formula & case & method & remark & ΔG of TS2 vs. separated reactants (Si–Sn cleavage, 25 °C) [kJ/mol] \\
\hline
cleavage of the Si–Sn bond by aqueous HF2⁻ in the SiH3-SnH3 cluster model of SiGeSn & 3 further explicit waters, etchant at 1 mol/L, associative path & DLPNO-CCSD(T)/CBS//B3LYP-D4 plus ωB97M-V/SMD solvation & this method missed its lab check; no saddle was found, so a constrained structure stands in for it & 47.4 \\